DFT results

SrMgBi₂ (I4/mmm)
functional: r²SCAN+rVV10
shear modulus: 26.2 GPa
Young's modulus: 63.4 GPa
Poisson ratio: 0.21
density: 6.98 g/cm³
hydrostatic bulk modulus: 34.9 GPa
universal anisotropy index: 0.25

Na₆Ge₂Se₇ (C2/c)
functional: r²SCAN+rVV10 shifted to the HSE06 gap
refractive index at 589 nm (at 52° from c): 2.33
refractive index at 589 nm (along b): 2.36
refractive index at 589 nm (at 37° from a): 2.41

Ca₆AuN₃Br₂ (P3̄m1)
functional: r2SCAN
hole mass (in the ab plane): 4.7 m_e

Rb₈ZrMo₆O₂₄ (C2/m)
functional: r²SCAN with spin–orbit coupling
valence spin splitting: 0.00 meV
valence spin splitting coefficient α: 0.00 eV Å
conduction spin splitting: 0.00 meV
conduction spin splitting coefficient α: 0.00 eV Å

Ba2MgSbO6 (R-3m)
functional: r2SCAN
electrons per atom (filled shells, Ba 5p): 5.9
band centre from the Fermi level (filled shells, Ba 5p): -10.43 eV
electrons per atom (filled shells, Sb 5s): 0.6
band centre from the Fermi level (filled shells, Sb 5s): -7.18 eV
electrons per atom (filled shells, Sb 5p): 1.0
band centre from the Fermi level (filled shells, Sb 5p): -3.94 eV

Zr2CO (C2/c)
functional: r2SCAN
electrons per atom (filled shells, Zr 4d): 2.7
band centre from the Fermi level (filled shells, Zr 4d): -3.96 eV
electrons per atom (filled shells, C 2p): 3.3
band centre from the Fermi level (filled shells, C 2p): -3.89 eV
electrons per atom (filled shells, O 2p): 4.9
band centre from the Fermi level (filled shells, O 2p): -6.88 eV

BaIrCu₂ (R3m)
functional: r2SCAN
permittivity at 633 nm (ε1): 2.4
permittivity at 633 nm (ε2): 15

Tm₂MoO₆ (C2/c)
functional: r2SCAN
field gradient Vzz (Mo): 9.48 ×10²¹ V/m²
field gradient's asymmetry (Mo): 0.89
quadrupole coupling size (Mo): 5.04 MHz
highest NQR line (Mo): 1.36 MHz